Calculated properties

ordered Hf0.5Zr0.5O2 [Pc], C_O-C_O complex, polar orthorhombic phase, Hf and Zr in alternate (001) planes, charge +1, spin 1/2, on the O site with 2 Hf and 2 Zr at a mean 2.19 Å and the O site with 2 Hf and 2 Zr at a mean 2.19 Å, about C1 symmetry, nucleus: Zr with 5 O at 2.04 to 2.25 Å and 2 C at 2.24 to 2.27 Å, 2.24 Å from the atom with the most spin
functional: PBEsol on HSE06 geometries
remark: hardly checked against measurements for such a metal; this charge is never the stable one; much of the isotropic part may be the PAW potential's error; the isotropic part is numerically unsure by about 3 MHz; the orbital term is left out, and may be large; the isotropic part lacks core polarization
isotropic ⁹¹Zr hyperfine coupling a: 24.4 MHz

monoclinic ZrO2, Sr_Zr center, charge -1, spin 1/2, about C1 symmetry, nucleus: Zr with 7 O at 2.05 to 2.25 Å, 3.14 Å from the atom with the most spin
functional: r2SCAN on HSE06 geometries
remark: this charge is never the stable one; the isotropic part is numerically unsure by about 3 MHz; the isotropic part lacks core polarization; in a test radical the isotropic part was over 25% off the all-electron value
isotropic ⁹¹Zr hyperfine coupling a: 4.18 MHz